Simulation summary

| compound | space group | case | experiment | method | remark | mean electron effective mass [m_e] |
|---|---|---|---|---|---|---|
| cubic perovskite magnesium zirconate | - | - | - | TPSS | - | 0.24 |
| BiSbSnTe4 | - | ultrathin sheet | - | LDA | - | 0.10 |
| rhombohedral lanthanum orthoferrite | R-3c, rhombohedral | - | - | PBEsol | doubtful | 1.29 |
| MoTe4W | P-3m1, trigonal | (0001)-plane biaxial strain: -1.6% | - | LDA | - | 0.44 |
| GeSi15 | P3m1, trigonal | shear strain of +2.4% between the [0001] and [11-20] directions | - | GFN1-xTB (tight binding) | doubtful: the gap is so narrow that the bands may be inverted | 0.33 |
| GaS | - | sheet | - | PBEsol | - | 0.52 |
| F12KLiSb2 | R-3m, rhombohedral | - | - | PBEsol | - | 1.03 |
| Hf3SiO8 | Immm | -2.25% biaxial strain in the (100) plane, other dimensions held | - | LAK | - | 1.01 |
| KO2Y | R-3m, rhombohedral | - | - | PBE | - | 0.71 |
| 2H-SiC | P63mc | +1.6% biaxial strain in the (10-10) plane, other dimensions held | unstrained SiC (alpha, wurtzite, P63mc): electron mass 0.6 m_e (300 K) | GFN1-xTB (tight binding) | - | 0.56 |
| F4LiMgRb | P4/mmm, tetragonal | - | - | r2SCAN | - | 0.58 |
| rutile-type calcium bromide | P4_2/mnm, tetragonal | uniaxial [110] strain of -1% | - | rSCAN | - | 0.73 |